DFT results

PtInSn (space group F-43m) by r2SCAN -> real part of the dielectric constant at a wavelength of 633 nm -1.1, optical dielectric constant (imaginary part, 633 nm) 12
Ba2LaPt4Sn3 (space group P-4m2) by r2SCAN -> real part of the dielectric constant at a wavelength of 633 nm -4.3, optical dielectric constant (imaginary part, 633 nm) 12
MnCr2SbO8 (space group Cmmm) by r2SCAN+U -> real part of the dielectric constant at a wavelength of 633 nm 5.9, optical dielectric constant (imaginary part, 633 nm) 0.73
Ta₆Rh₅Pd (space group Immm) by r2SCAN -> real part of the dielectric constant at a wavelength of 633 nm 2.1, optical dielectric constant (imaginary part, 633 nm) 30
Y2CrAgC (space group P4/mmm) by r2SCAN -> real part of the dielectric constant at a wavelength of 633 nm 2.1, optical dielectric constant (imaginary part, 633 nm) 11
Nb₄CP₂ (space group P-62m) by r2SCAN -> real part of the dielectric constant at a wavelength of 633 nm 4.2, optical dielectric constant (imaginary part, 633 nm) 25
Nb4NiBi2 (space group I4/mcm) by r2SCAN -> real part of the dielectric constant at a wavelength of 633 nm 6.8, optical dielectric constant (imaginary part, 633 nm) 27
Mg₆AuIn (space group P-6m2) by r2SCAN -> real part of the dielectric constant at a wavelength of 633 nm -23, optical dielectric constant (imaginary part, 633 nm) 20
In₈Bi₃ (space group C2/m) by r2SCAN+rVV10 -> real part of the dielectric constant at a wavelength of 633 nm -29, optical dielectric constant (imaginary part, 633 nm) 30
ZrRhCuSn (space group F-43m) by r2SCAN -> real part of the dielectric constant at a wavelength of 633 nm 8.9, optical dielectric constant (imaginary part, 633 nm) 16
Sc₂Mg₂Ni₃ (space group R-3m) by r2SCAN -> real part of the dielectric constant at a wavelength of 633 nm -6.5, optical dielectric constant (imaginary part, 633 nm) 14
Ti₃PdAl₂C (space group Fd-3m) by r2SCAN -> real part of the dielectric constant at a wavelength of 633 nm -1.8, optical dielectric constant (imaginary part, 633 nm) 18